Computed values

CaCO2(SO4) (No. 5) by HSE → calculated direct band gap 7.22 eV
Sr2FeH6 (No. 225) by HSE → calculated direct band gap 3.78 eV
Sr3TiO5 (No. 5) by HSE → calculated direct band gap 4.06 eV
LiIrTe2 (No. 164) by HSE → calculated direct band gap 1.01 eV
RbGd2F7 (No. 12) by GGA-PBE → calculated direct band gap 4.61 eV
LaBiO2Se (I4mm) by HSE06+D3 → calculated direct band gap 2.65 eV, density ρ 8.26 g/cm^3, decomposition energy (negative if stable) 18 meV/atom
SnSiO3(SeO4) (No. 1) by r²SCANh → calculated direct band gap 4.04 eV, density ρ 4.33 g/cm^3
Rb3Fe2Cl9 (No. 186) by HSE06+D3 → calculated direct band gap 3.02 eV, density ρ 3.23 g/cm^3
KSiBO4 (No. 174) by HSE → calculated direct band gap 6.96 eV, density ρ 2.87 g/cm^3
ThI2Cl2 (No. 74) by HSE → calculated direct band gap 3.76 eV
CrVO3 (No. 148) by r²SCAN → calculated direct band gap 0.49 eV
Cs2HgSnPo4 (No. 125) by HSE → calculated direct band gap 0.92 eV